{"compound": "IrBi2", "space_group": "C2/m", "method": "DFT-PBEsol", "electronic density of states near the Fermi level (within about 0.2 eV) [states/eV per atom]": 0.505, "Hill shear modulus [GPa]": 16.77, "Young's modulus (Voigt–Reuss–Hill average) [GPa]": 45.43, "polycrystalline Poisson's ratio ν (Hill average)": 0.354, "polycrystalline longitudinal sound velocity [km/s]": 2.355, "transverse acoustic velocity vT in polycrystalline form [km/s]": 1.119}
{"compound": "Ag5MgSr", "space_group": "I-4m2", "system": "(100)-oriented surface, 7.2 Å thin film", "method": "DFT-PBEsol", "remark": "doubtful", "electronic density of states near the Fermi level (within about 0.2 eV) [states/eV per atom]": 0.362}
{"compound": "NiIn2", "space_group": "Fddd", "system": "(010) surface, 11.7 Å film", "method": "DFT-PBEsol", "electronic density of states near the Fermi level (within about 0.2 eV) [states/eV per atom]": 0.461}
{"compound": "Sr5CaZn4", "space_group": "P4/mmm", "system": "(110) surface, 5.4 Å film", "method": "DFT (LDA)", "remark": "doubtful", "electronic density of states near the Fermi level (within about 0.2 eV) [states/eV per atom]": 0.649}
{"compound": "Pt2TaSi3", "system": "(010) slab, film thickness ~9 Å, plane indexed on the ordered lattice, Hf replacing the outermost Ta atoms", "method": "DFT-HSE06", "electronic density of states near the Fermi level (within about 0.2 eV) [states/eV per atom]": 0.319}
{"compound": "TiCoNi2Si2", "space_group": "P21/m", "system": "(001) surface, 13.9 Å film", "method": "DFT-HSE06", "electronic density of states near the Fermi level (within about 0.2 eV) [states/eV per atom]": 0.414}
{"compound": "PtRu", "space_group": "P-6m2", "system": "(11-20)-oriented surface, 8.2 Å thin film", "method": "rMS-RPBEl", "electronic density of states near the Fermi level (within about 0.2 eV) [states/eV per atom]": 1.343}
{"compound": "Mn6Nb7", "space_group": "R-3m", "system": "(10-11)-oriented surface, 12.6 Å thin film", "method": "r2SCAN+rVV10", "electronic density of states near the Fermi level (within about 0.2 eV) [states/eV per atom]": 0.867, "near-EF spin polarization [%]": 2.13, "largest local spin magnetic moment μ_spin [μ_B]": 4.011}